First-principles data

r2SCAN+rVV10 gives Ni/Ir(100) (single adatom) (remark: functionals disagree on its spin) a nearest-neighbour distance to Ir at the saddle point for the most facile hop of 2.32 Å, an adatom height at the transition state of the easiest hop, relative to the clean surface's outermost atom of 1.84 Å, a Bader charge at the transition state for the most favourable hop of 0.32 e and a magnitude of the Hirshfeld atomic spin population N↑ − N↓ of the adatom at the easiest hop's saddle point of 1.02 μ_B.